Simulation summary

Calculations on Zr2TiI6 (space group R-3m, No. 166) with r²SCAN+rVV10 yield a spontaneous volume magnetostriction ωs relative to the non-magnetic state of 2.35 % and a magnetic deformation parameter (ΣM) of 0.60 %.
Calculations on hexagonal Mn2P with r²SCAN yield a spontaneous volume magnetostriction ωs relative to the non-magnetic state of 16.06 % and a magnetic deformation parameter (ΣM) of 5.17 %.